Simulation summary

Within DFT-r2SCAN, B3 Mo1 Nb1 (space group Cmcm) is found to have a plasmonic quality factor −ε1/ε2 at 450 nm of 0.19, a reflectivity R(λ = 450 nm) of 52 % and a polarization contrast in reflectance at 450 nm of 6 points.